Simulation summary

At the DFT-PBEsol level, Ta<sub>2</sub>SiGe<sub>3</sub> (Amm2) shows a cell volume per atom of 15.5 A^3/atom.

At the MACE-MPA-0 (machine-learned potential) level, Ce<sub>2</sub>Co<sub>2</sub>SiGeH<sub>2</sub> (P4mm) (1:1 superlattice) shows a bulk modulus B<sub>0</sub> of 95 GPa.

At the DFT-HSE06 level, β-cristobalite silica (I-42d) shows an a of 5.035 Å, a lattice constant c of 7.334 Å, a density of 2.146 g/cc, a mean nearest-neighbor separation of 1.609 Å and a mean nearest-neighbour (NN) distance of silicon for a coordination number of 4 of 1.609 Å. As measured, it has a = 5.07, c = 7.17 Å (β-cristobalite). As measured, SiO2 (amorphous, fused quartz glass) has a density of 2.2 g/cm³ (293 K).

At the DFT-r2SCAN level, NbMoB<sub>4</sub> (P6/mmm) (1:1 superlattice) shows a mean density of states in a window of roughly ±0.4 eV centred on E<sub>F</sub> of 0.378 states/eV per atom.

According to DFT-PBEsol, cubic CaSiO3 perovskite (Pm-3m) has a hole eff. mass (directional harmonic avg.) of 0.858 m₀.

At the rVV10 level, TaNbS<sub>4</sub> (R3m) (1:1 superlattice) shows a mean density of states in a window of roughly ±0.4 eV centred on E<sub>F</sub> of 0.582 states/eV per atom.

According to PBEsol+DMFT, IrCoGe (P4/nmm) has a max. long-lived d moment (PM state) of 0.520 Bohr magnetons, a largest instantaneous d-shell magnetic moment of 1.496 Bohr magnetons and a mass enhancement factor of 1.545.

At the PET-OMat-S (machine-learned potential) level, V3Al (Pm-3n) shows an E<sub>form</sub> of -0.14 eV/atom.

At the MS2 level, Sc<sub>4</sub>SbAsS<sub>2</sub> (R-3m) (1:1 superlattice) shows a mean density of states in a window of roughly ±0.4 eV centred on E<sub>F</sub> of 0.406 states/eV per atom.

At the DFT (LDA) level, BaMgO<sub>4</sub> (C2) (remark: doubtful: it includes the strain energy of another functional's geometry) shows an E<sub>form</sub> of -2.05 eV/atom.

According to DSH, AlGaS<sub>2</sub>Te (Pmm2) (2:2 superlattice) has a calculated bandgap energy of 3.69 eV.

According to DFT-HSE06, SrCaO<sub>2</sub> (P-3m1) (3:3 superlattice) has an E<sub>form</sub> of -2.89 eV/atom.

At the PET-MAD-S 1.6 (machine-learned potential) level, Y6Ga2CN (P4/mmm) (1 + 1 superlattice) shows a Voigt–Reuss–Hill shear modulus of 68.86 GPa, a modulus of elasticity (Hill average) of 166.4 GPa, a polycrystalline Poisson's ratio ν (Hill average) of 0.209, a longitudinal sound velocity v<sub>l</sub> (polycrystalline) of 5.973 km/s, a S-wave velocity of the polycrystalline material of 3.624 km/s and a θ<sub>D</sub> from elastic constants of 424.6 K.

At the MACE-MPA-0 (machine-learned potential) level, Hf2Al3 (Fdd2) shows an E<sub>form</sub> of -0.42 eV/atom.

According to DFT-PBEsol, CdTeSe<sub>2</sub> (C2/m) has a mean density of states in a window of roughly ±0.4 eV centred on E<sub>F</sub> of 0.201 states/eV per atom.

According to DFT-r2SCAN, tin disulfide (I-42d) has an elastic constant C<sub>44</sub> of 16.92 GPa, a polycrystalline Poisson's ratio ν (Hill average) of 0.261, a longitudinal sound velocity v<sub>l</sub> (polycrystalline) of 2.701 km/s, a S-wave velocity of the polycrystalline material of 1.537 km/s and a θ<sub>D</sub> from elastic constants of 166.0 K.